Computed values

Within r2SCAN-D4//ωB97X-D3(BJ), the reactant complex of the gas-phase reaction Mo(MeCp)(CO)(NO) + Si(OH)2(OSiH3)2 → MoH(OSi(OH)(OSiH3)2)(MeCp)(CO)(NO) (singlet; second reactant: a molecular model of a geminal silanol; surface modeled: silica) (remark: not checked against measurements) is found to have an enthalpy minus the summed enthalpies of the isolated reactants, all at 298 K of -168.9 kJ mol⁻¹.